wurtzite AlN (space group P63mc), Ge on Al's site next to a vacancy of N, net spin 0 μB at charge 0 and 1 μB at charge -1, in a metastable form at charge 0 | DD-r2SCAN (remark: one charge is never the lowest (negative U); such barriers missed their lab check, and real ones can be far lower) | Marcus capture barrier (electron capture at charge 0): 0.11 eV
β-gallium oxide (space group C2/m, No. 12), Ga-site Pd, Ga site type: 6 × O at mean 2.00 Å, spin polarization 0 μB at q = +1 and 1 μB at q = 0 | DD-r2SCAN (remark: such barriers missed their lab check, and real ones can be far lower) | Marcus capture barrier (electron capture at charge +1): 0.36 eV
GaAs (gallium arsenide), Zn–vacancy complex (Zn_Ga–V_Ga), net magnetization 1 μB (q = -1), 0 μB (q = -2) | HISS (remark: the same atoms are lower as another defect; the spin is unsure; the pair isn't bound at some charges; such barriers missed their lab check, and real ones can be far lower) | Marcus capture barrier (electron capture at charge -1): 0.45 eV | Marcus capture barrier (hole capture at charge -2): 0.13 eV
baddeleyite-type hafnium oxide, Sn–H complex (Sn_Hf–H_i), total magnetization (μB): 0 for q = -1, 1 for q = -2, metastable minimum for q = -2 | r2SCAN (remark: one charge is never the lowest (negative U); the pair isn't bound at some charges; from an extrapolated curve; such barriers missed their lab check, and real ones can be far lower) | Marcus capture barrier (electron capture at charge -1): 0.17 eV
HfZrO4 (space group Pc), interstitial N, net spin 0 μB at charge +5 and 1 μB at charge +4, in a metastable form at charge +5 | r2SCAN (remark: one charge is never the lowest (negative U); an unsure charge correction; other motions may carry the capture; one charge would lose its carrier to a band; a lower structure may be missing; from an extrapolated curve; such barriers missed their lab check, and real ones can be far lower) | Marcus capture barrier (electron capture at charge +5): 2.24 eV
4H-silicon carbide (space group P63mc, No. 186), P–P complex (P_C–P_Si), hk configuration, C(h) and Si(k) sites, total magnetic moment 1 μ_B for q = +1 and 0 μ_B for q = 0 | HISS (remark: one charge is never the lowest (negative U); such barriers missed their lab check, and real ones can be far lower) | Marcus capture barrier (electron capture at charge +1): 0.00 eV | Marcus capture barrier (hole capture at charge 0): 1.24 eV
GaN (gallium nitride), Ta at an interstitial site, total magnetization (μB): 1 for q = +4, 0 for q = +3, metastable minimum for q = +4 | HSE06 (remark: the same atoms are lower as another defect; an unsure charge correction; such barriers missed their lab check, and real ones can be far lower) | Marcus capture barrier (electron capture at charge +4): 1.06 eV | classical capture barrier from the configuration-coordinate curves (hole capture at charge +3): 0.00 eV | Marcus capture barrier (hole capture at charge +3): 0.00 eV
beta-Si3N4 (space group P63/m), P on Si's site next to P on Si's site, net spin 0 μB at charge +2 and 1 μB at charge +1 | r2SCAN (remark: one charge is never the lowest (negative U); the pair isn't bound at some charges; other motions may carry the capture; such barriers missed their lab check, and real ones can be far lower) | Marcus capture barrier (electron capture at charge +2): 0.07 eV